We ran PBEsol on the (11-20) face of NaLiBe2As2 in P-3m1 (7.6 Å film) and found that its surface energy γ is 0.64 J/m2.
We ran HSE06 on the (10-10) surface of Rh2Ga2Ge in P-3m1 (7.2 Å film) (remark: doubtful) and found that its average DOS within approximately ±0.2 eV of the Fermi level is 0.357 states/eV per atom.
We ran HSE06 on Ni-site Fe (site 1 of 2) in Ni3Se4O10Cl2 in C2/m (16.7% Fe) (remark: not the ground state) and found that its unit-cell parameter a is 7.351 angstrom, its b lattice parameter is 13.92 angstrom, its c-axis length is 5.850 angstrom, its ⟨d⟩ from the doped site to its 4 NNs is 2.147 angstrom and its relative change in volume per atom is 1.172 %.
When a (10-10)-oriented slab of Ti3Ni3GeSi2 (about 10 Å thick (on the ordered crystal's own axes), with Sn for the outermost Si) is calculated with HSE06, the average DOS within approximately ±0.2 eV of the Fermi level is 0.498 states/eV per atom.
When the (111) surface of PdIn2 in Fm-3m (11.0 Å film) is calculated with PBEsol, the calculated energy gap is 0.00 eV.
We ran optB88-vdW on TiRh3 in P63/mmc and found that its average DOS within approximately ±0.4 eV of the Fermi level is 0.870 states/eV per atom.
When CaMnF6 in P312 is calculated with r2SCAN, the maximum spin magnetic moment on a single atom is 2.568 μB.
We ran PBEsol on the (100) face of NpPd2Si2 in I4/mmm (6.0 Å film) (remark: not the ground state) and found that its surface energy γ is 1.82 J/m2.
We ran BEEF-vdW on Sb-site S in BaZn2Sb2 in I4/mmm (1 in 10) and found that its average DOS within approximately ±0.4 eV of the Fermi level is 0.164 states/eV per atom.
We ran r2SCAN on the (100) face of Rh2AgSn2 in P4/mbm (11.3 Å film) and found that its average DOS within approximately ±0.2 eV of the Fermi level is 0.516 states/eV per atom.
When the (010) face of Ba2Cu3O5 in Immm (3.9 Å film) is calculated with PBEsol, the surface energy γ is 0.64 J/m2.
We ran HSE06 on MnFe6PtNi2 in P4mm and found that its average DOS within approximately ±0.4 eV of the Fermi level is 0.417 states/eV per atom, its spin polarization around the Fermi energy is -45.76 % and its maximum spin magnetic moment on a single atom is 3.962 μB.